DFT results

Task: estimate the r²SCAN+D3(BJ) result for V_In⁰ in a sheet of InSiTe3 (30-atom cell, from the pure elements) (remark: doubtful: it includes the strain energy of another functional's geometry).
Answer: formation enthalpy 3.41 eV

Q: What does PBEsol+DMFT give for ordered Mg2Hf0.5Zr0.5FeRh4 (I4/mmm)?
A: The largest local d moment surviving at long times in the paramagnet is 2.986 μ_B and the maximum equal-time d-shell moment is 3.111 μ_B.

Q: What does PBEsol give for Sr2RuPt3Ge4 (P-4m2)?
A: The N(E) within ~0.4 eV of E_F is 0.429 states/eV per atom.

Q: What does r2SCAN give for La2Au4Ga3Sb (P-4m2)?
A: The lattice parameter a is 4.467 Å and the c lattice constant is 10.98 Å.

Task: estimate the PBEsol result for SrCaAg2 (P4/mmm).
Answer: bulk modulus 37 GPa

Q: What does PBEsol give for the (100) surface of HfRuPtSi2 (I-4m2) (7.9 Å film)?
A: The surface energy per unit area is 2.36 J/m2.

Task: estimate the SevenNet-l3i5 (machine-learned potential) result for SnHfSi2O7 (C2).
Answer: E_form -2.68 eV per atom

Q: What does PBEsol give for Ge substituting for W in D019 WCo3 (P63/mmc) (1 in 6)?
A: The lattice parameter a is 5.032 Å, the c lattice constant is 4.040 Å, the ⟨d_NN⟩ (dopant site, 12-fold coordination) is 2.515 Å and the volumetric strain based on volume per atom is -0.691 %.

Q: What does HISS give for a nanosheet of Bi5SbS2Te7 (Cm) (2 layers) (remark: doubtful)?
A: The VBM depth below vacuum is 5.74 eV.

Q: What does PBEsol give for Cu_i⁰ in Mg4CdZnSe6 (P2/m) (48-atom cell, from the pure elements) (remark: doubtful)?
A: The formation enthalpy is 0.63 eV.

Q: What does HISS give for the (110) ZrTiCoPd surface (P4mm) (6.3 Å film) (remark: doubtful: it includes the strain energy of another functional's geometry)?
A: The surface energy per unit area is 1.77 J/m2.

Q: What does MS-B86bl give for dysprosium orthoaluminate (DyAlO3) (Pnma)?
A: The largest local magnetic moment (spin contribution) is 4.805 μ_B.
Measurements on it find an ordered moment of 9.2 μB (orthorhombic perovskite, for Dy).

Task: estimate the r2SCAN result for Si_Ga in ordered Ga0.4Al0.6N (Imm2) (1 in 10).
Answer: lattice parameter a 3.120 Å, b-axis length 15.60 Å, c lattice constant 4.403 Å, ⟨d_NN⟩ (dopant site, 4-fold coordination) 1.782 Å and volumetric strain based on volume per atom -0.778 %

Q: What does HISS give for the (10-10) La2Cu3Ga6 surface (P-62m) (6.6 Å film)?
A: The electron work function is 3.10 eV.

Q: What does r2SCAN give for Pb_Mg in MgTi3C (Pm-3m) (1 in 7)?
A: The lattice parameter a is 4.246 Å, the ⟨d_NN⟩ (dopant site, 12-fold coordination) is 3.022 Å and the volumetric strain based on volume per atom is -0.048 %.

Task: estimate the HISS result for the (10-10) SrPd2In surface (P6_3/mmc) (7.9 Å film).
Answer: calculated E_gap 0.00 eV